Calculated properties

Formula; Space group; System; Theory; Result
Zn4Sn2SeS3Cl8; P2/c; gap: HSE06, wavelength: 589, thickness: 500; an independent-particle absorption spectrum (r2SCAN, shifted to HSE06's gap); "calculated absorption onset offset E_onset − E_g 0.40 eV; 589 nm refractive index 2.04; birefringence at a wavelength of 589 nm 0.023"
Pd2Cu5Be5; #129; wavelength: 532, thickness: 10; PBEsol; "color coordinate b* 18; C* (CIE L*C*h) 18; planar-surface α_s 16 %; T_vis (daylight, 10 nm thick film) 51 %; energy width of the hyperbolic regime 0.00 eV; difference in reflectivity between polarization directions at a wavelength of 532 nm 0 points"